YPd$_2$Al (#194), at p = 6 GPa; HSE12; lowest optical phonon at the zone centre (negative if imaginary): 80.26 cm⁻¹
AuCuGa$_2$Te$_2$Se$_2$ (#5); PBEsol; transverse speed of sound in a polycrystal: 1.809 km/s; elastic Debye temperature: 205.8 K
V3MoN4 (P-6m2); PET-OMAD-S (machine-learned potential) (remark: without LO-TO splitting); highest zone-center phonon: 675 cm-1
Zn$_3$Al (#44); PET-OMat-S (machine-learned potential) (remark: without LO-TO splitting); highest zone-center phonon: 278 cm-1